DFT results

Calculations on yttrium iron palladium silicide (YFePdSi2) (I-4m2) with PBEsol+SOC yield an electronic DOS in a window of about ±0.2 eV centered on the Fermi energy of 0.578 states/eV per atom.
With HSE06 hybrid DFT, we obtain for substitutional iridium on the lead site in massicot (lead(II) oxide) (1 out of 16) (remark: doubtful: it includes the strain energy of another functional's geometry) a substitutional energy of 2.99 eV.
With HSE06 hybrid DFT, we obtain for the (11-20) face of tantalum vanadium gallium carbide (TaV3Ga2C2) (P3m1) (thickness t = 7.4 Å) an electronic DOS in a window of about ±0.2 eV centered on the Fermi energy of 0.437 states/eV per atom.
With r2SCAN+D3(BJ), we obtain for substitutional tungsten on the tantalum site in Ta2CSb2 (R-3m) (1 out of 14) a substitutional energy of 1.24 eV.
Calculations on the (110) face of Y5RuCu4 intermetallic (P4/mmm) (thickness t = 7.2 Å) with DFT (PBEsol) yield a surface energy per unit area of 1.31 J/m^2.
Calculations on Mg6SiCTe2 (Fm-3m) with DFT-LDA yield a polycrystalline shear wave velocity of 3.151 km s⁻¹ and an elastic Debye temperature θ_D of 381.0 K.
With r2SCAN+SOC, we obtain for the (10-10) face of WB4 (tungsten tetraboride) (P6_3/mmc) (thickness t = 5.1 Å) an electronic DOS in a window of about ±0.2 eV centered on the Fermi energy of 0.278 states/eV per atom.
Calculations on the (101) surface of Ti3WCo2 (P4/mmm) (11.5 Å film) with r2SCAN meta-GGA yield a nearest-neighbor distance averaged over all atoms of 2.512 angstrom, a film thickness (nucleus to nucleus) of 10.29 angstrom and a shortest interatomic distance d_min of 2.355 angstrom.